Simulation summary

- amorphous In-Ga-Zn oxide (In:Ga:Zn = 3:1:1), In atom (bonded to 6 O; 3.59 Å from the defect) at an O vacancy (charge 0; the missing O was bonded to 2 In, 1 Ga and 1 Zn; nearest metals Ga at 1.4 Å, In at 2.0 Å, In at 2.2 Å, Zn at 2.6 Å and Ga at 3.2 Å): r2SCAN (remark: not checked against measurements; a learned potential made the glass; it may ionize in a larger cell; with the core hole its sign may differ) initial-state In 1s binding-energy shift (relative to its element's mean in the defect-free film) -0.24 eV, initial-state In 1s binding-energy shift (relative to the same atom without the defect) -0.01 eV
- amorphous phase of In-Ga-Zn-O with 5:1:6 cation stoichiometry, In atom (bonded to 6 O; to 5 O without the defect; 3.69 Å from the defect) at an O vacancy holding one H (charge +1; as H on metal; the missing O was bonded to 3 In and 1 Ga; nearest metals Ga at 1.7 Å, In at 2.4 Å, In at 2.4 Å, In at 2.8 Å and Zn at 3.5 Å): r2SCAN (remark: not checked against measurements; a learned potential made the glass; without the cell's charged background, about 0.2 eV higher per unit of positive charge; with the core hole its sign may differ) initial-state In 1s binding-energy shift (relative to its element's mean in the defect-free film) -0.15 eV, initial-state In 1s binding-energy shift (relative to the same atom without the defect) 0.01 eV